Simulation summary

PBEsol predicts that Zr2Nb3Fe7 (P-3m1) has an average volume per atom of 13.9 Å³ per atom. r2SCAN gives CrFeGe (P4/nmm) a formation energy from the elements of -0.07 eV atom⁻¹. r²SCAN+rVV10 gives FeCuAsI (P21/c) an average volume per atom of 20.8 Å³ per atom. a learned potential, on a structure that the potential relaxed and DFT didn't predicts that LaFe3O6 (Iba2) has a MLIP-relaxed volume (no DFT relaxation) of 11.91 Å³ per atom, a formation energy from a machine-learning potential on its own relaxed structure without DFT relaxation of -2.181 eV atom⁻¹ and a MLIP energy above competing phases (MLIP-relaxed structure, no DFT relaxation) of 133 meV/atom. r2SCAN gives MgZnS2 (Pna21) an electronic contribution to the dielectric constant from r2SCAN of 4.49. r2SCAN predicts that Ni3(PO4)2 (P21/c) has a shear modulus G of 43 GPa and a Young's modulus of elasticity of 111 GPa. r²SCAN+U predicts that CrWF6 (P21/m) has a total magnetic moment per atom of 0.00 μB/atom. r2SCAN gives YRuVO6 (Pna21) a total magnetic moment per atom of 0.00 μB/atom.